With PBEsol with a finer k-mesh on r2SCAN+rVV10 geometries, we obtain for the short-circuited TiN(111)/Pca2_1-Hf₀.₅Zr₀.₅O₂(001)/TiN(111) heterostructure with each electrode terminated by its Ti plane (8 cation planes thick, ordered alloy, rock-salt TiN strained to fit the film, abrupt single-domain model, polarization counted from cubic fluorite, with 1/2 H added for each outermost cation at its top interface, polarized away from the top interface) (remark: not checked against measurements; the film became distorted at an interface; the reference film became distorted at an interface; includes any change in the interface's reconstruction) a H incorporation energy at the interface vs. the stoichiometric interface and H₂ at 0 K (uncorrected) of -0.68 eV per H added.